First-principles data

La4Te3SeS2 (space group Pm) by DFT (LDA) (remark: doubtful: it includes the strain energy of another functional's geometry) => E_mix (ref. La2Te2S and La2Se2S, both R-3m) 2.477 meV atom⁻¹